crystal & space group & case & method & electron affinity [eV] \\
\hline
KF & Fm-3m & (001) surface, 13.6 Å film & PBE+D3(BJ) & 0.80 \\